CsReO$_4$ (Cmc2$_1$) was studied in PBE0, where its volume equals 23 Å³ per atom.